Crystal & Symmetry & Theory & Result \\
\hline
TaNbO5 & Cm, #8 & r2SCAN0 & calculated bandgap 5.47 eV \\
SrCuSn & P63/mmc & r2SCAN+SOC & formation energy per atom -0.45 eV per atom \\